Computed values

With ωB97M-V/SMD//B3LYP-D4, we obtain for the intermediate species in Al–N bond rupture via F⁻ attack on AlCl₂(H₂O)-NHAl(OH)₂(H₂O) (a molecular model of AlN) in aqueous medium (3 further explicit waters, etchant at 1 mol/L, a path on which the metal first binds the new group; at this point: with the bond whole and a new group other than water on the metal) an Al-N Wiberg bond order (bond to the leaving group) of 0.40, an IAO net charge q(Al) of the central atom of 1.24 e, a partial charge on the leaving nitrogen from intrinsic atomic orbital analysis of -1.05 e and a Wiberg bond order (WBO) of the new aluminum–fluorine bond of 0.48.